Simulation summary

| Compound | Functional | Remark | ΔE_rxn (species adsorbed separately) [eV] |
|---|---|---|---|
| SiCl2F* → SiClF* + Cl* on the Si-terminated tetragonal WSi2(112) surface | RPBE//rev-vdW-DF2 | not checked against measurements | -0.14 |